First-principles data

## Y4Ni3Pd in Pm
DFT-r2SCAN results
unscreened free-electron (Drude) plasma energy: 3.48 eV
smallest eigenvalue of the unscreened plasma frequency tensor: 2.72 eV
lowest plasmon frequency: 12.80 eV
−ε1/ε2 at 633 nm: 0.18
percentage of solar radiation absorbed by an opaque slab: 40 %
T_lum (film thickness 10 nm): 25 %